DFT results

Q: What does r2SCAN meta-GGA give for a •Si≡C3 center with H added close to the interface of Al2O3 with (0001)-oriented 4H-SiC (0.9 Å into the 4H-SiC from interface 1, the Si face, (0001), of 4H-SiC against Al2O3) (remark: one site in one model; this method missed its lab check)?
A: The silicon-hydrogen bond length, charge state 0 is 1.493 Å, the silicon–hydrogen harmonic stretching wavenumber, charge state 0 is 2154 cm-1, the Si-H stretching-mode wavenumber including anharmonicity, charge state 0 is 2085 cm-1, the harmonic Si-D stretch wavenumber at charge state 0 is 1550 cm-1 and the anharmonic Si-deuterium stretching vibrational frequency in the 0 charge state is 1514 cm-1.

Task: estimate the r2SCAN meta-GGA result for a Si dangling bond (backed by three Si) with added H near the interface of SiO2 on Si(001) (model 3) (0.9 Å into the Si from interface 2) (remark: one site in one model; this method missed its lab check).
Answer: silicon-hydrogen bond length, charge state 0 1.481 Å, silicon–hydrogen harmonic stretching wavenumber, charge state 0 2237 cm-1, Si-H stretching-mode wavenumber including anharmonicity, charge state 0 2173 cm-1, harmonic Si-D stretch wavenumber at charge state 0 1610 cm-1 and anharmonic Si-deuterium stretching vibrational frequency in the 0 charge state 1576 cm-1